Calculated properties

We ran one-shot HSE06 on r²SCAN+rVV10 orbitals and geometries on an unsupported 6-cation-layer HfO$_2$ (111) slab cleaved from the monoclinic P21/c phase (bare, doped with 2 Al for Hf and 1 O vacancy per 49 Å² cell, dopants in the middle layers) (remark: not checked against measurements) and found that its Al solution energy referenced to α-Al2O3 and m-HfO$_2$ is 1.511 eV per Al.
When a slab model of the orthorhombic Pca21 ZrO$_2$ (111) surface (free-standing, 6 cation layers) (polar axis c, with 1 × (OH⁻ added on the positive face and H⁺ added on the negative face), doped with 1 Al for Zr and 1 interstitial H per 46 Å² cell, dopants in the middle layers) is calculated with PBEsol on r²SCAN+rVV10 geometries (remark: not checked against measurements), the Al doping energy ΔE with uptake of corundum Al2O3 and H$_2$O and release of m-ZrO$_2$ is 0.894 eV per Al.
We ran r²SCAN on r²SCAN+rVV10 geometries on a free-standing (101)-oriented anatase TiO$_2$ film (I41/amd, 6 cation layers thick) (2×1 cell, bare, doped with 2 Al for Ti and 1 O vacancy per 39 Å² cell, dopants in the outermost cation layer) (remark: not checked against measurements) and found that its solution energy (taking up corundum and giving off rutile TiO2) is 0.756 eV per Al and its vacuum-level step change ΔΔE_vac (doped minus undoped, dopant side minus opposite side) is -0.51 eV.